{"compound": "half-Heusler TiRhSb", "space_group": "F-43m", "method": "PBEsol", "mean electron effective mass [electron masses]": 0.62}
{"compound": "Ga2AlN3", "space_group": "I-4m2, tetragonal", "system": "using the In2AlN3 cell parameters", "method": "r2SCAN", "mean electron effective mass [electron masses]": 0.13}